DFT results

a CN$_2$Ta$_2$V(010) slab in Amm2 (17.8 Å thick film) was studied in rVV10, where its E$_{vac}$ − E$_F$ equals 4.6 eV.
A Cl-for-Se substitution (Cl$_{Se}$) (next to 3 Mo) in ordered W$_{0.5}$Mo$_{0.5}$SSe in P3m1 (1 of 8 replaced) was studied in PBE+D3(BJ), where its substitutional energy equals 0.8 eV.